Calculated properties

1. orthorhombic In2 Pb1 S4 (Pnma): r²SCAN+rVV10 magnetic moment per atom 0.00 Bohr magnetons per atom
2. Na4SnSe4 (P-421c): r²SCAN+rVV10 magnetic moment per atom 0.00 Bohr magnetons per atom
3. hexagonal Fe2 Ge3 Mn3 (P6₃/mcm): DFT (r2SCAN) magnetic moment per atom 1.82 Bohr magnetons per atom
4. rhombohedral ordered Hg₀.₈Zn₀.₂Te (R3m): r²SCAN+rVV10 magnetic moment per atom 0.00 Bohr magnetons per atom
5. trigonal F3 K2 O3 Tc1 (P3m1): r²SCAN+rVV10 magnetic moment per atom 0.00 Bohr magnetons per atom
6. orthorhombic I2 Nb40 Rb2 Sb11 Se4 (Imm2): r²SCAN+rVV10 magnetic moment per atom 0.00 Bohr magnetons per atom
7. hexagonal Si3 Ti3 V2 (P6₃/mcm): DFT (r2SCAN) magnetic moment per atom 0.00 Bohr magnetons per atom
8. tetragonal K1 Mg4 P3 (P4/mmm): DFT (r2SCAN) magnetic moment per atom 0.00 Bohr magnetons per atom
9. monoclinic ordered Cs₀.₅K₂.₅B₆O₁₀Br (Pm): PBE0 magnetic moment per atom 0.00 Bohr magnetons per atom
10. monoclinic ordered MgHf₀.₂₅Ti₀.₇₅N₂ (C2/m): r²SCAN+rVV10 magnetic moment per atom 0.00 Bohr magnetons per atom
11. tetragonal Ga1 Na1 O6 Si2 (I4₁/a): DFT (r2SCAN) magnetic moment per atom 0.00 Bohr magnetons per atom
12. Gd2Ge2O7 (C2/m): hybrid DFT (HSE06) magnetic moment per atom 0.00 Bohr magnetons per atom
13. YCo (Pm-3m): DFT (r2SCAN) magnetic moment per atom 0.00 Bohr magnetons per atom; vs experiment: YCo (amorphous): saturation moment per atom 0.3 μB (film, 4.2 K)
14. monoclinic B1 In1 O3 (C2): DFT (r2SCAN) magnetic moment per atom 0.00 Bohr magnetons per atom
15. monoclinic Er2 O5 Si1 (C2/c): DFT (r2SCAN) (remark: 4f moments left out) magnetic moment per atom 0.00 Bohr magnetons per atom
16. Si4O7S2 (C2/c): DFT (r2SCAN) magnetic moment per atom 0.00 Bohr magnetons per atom
17. orthorhombic H2 K1 O4 P1 (Fdd2): DFT (r2SCAN) magnetic moment per atom 0.00 Bohr magnetons per atom
18. tetragonal Ge1 Nd1 Sc1 (I4/mmm): DFT (r2SCAN) (remark: 4f moments left out) magnetic moment per atom 0.33 Bohr magnetons per atom
19. monoclinic Cu1 Mo7 N32 Tc1 Zn23 (Cm): HSEsol magnetic moment per atom 0.00 Bohr magnetons per atom
20. rhombohedral Al1 B6 O18 Sc1 Sr6 (R-3): DFT (r2SCAN) magnetic moment per atom 0.00 Bohr magnetons per atom
21. tetragonal Au6 K1 Sb2 (P4/mmm): DFT (r2SCAN) magnetic moment per atom 0.00 Bohr magnetons per atom
22. monoclinic In1 S3 Sc1 Sn1 (P2₁/m): r²SCAN+rVV10 magnetic moment per atom 0.00 Bohr magnetons per atom
23. tetragonal Al2 Be1 O7 Y2 (P-42₁m): DFT (r2SCAN) magnetic moment per atom 0.00 Bohr magnetons per atom
24. tetragonal Cu2 S4 Si1 Sr1 (I-42m): DFT (r2SCAN) magnetic moment per atom 0.00 Bohr magnetons per atom